DFT results

r2SCAN run on La₂CoReO₆ (Fm3̄m, no. 225) finished: volume per atom = 12.4 Å³ per atom
the filling of voids (the only filling that fitted) run on Sr4Fe4O11 (Cmmm), element: F finished: moles of F atoms taken up per mole of host formula units = 1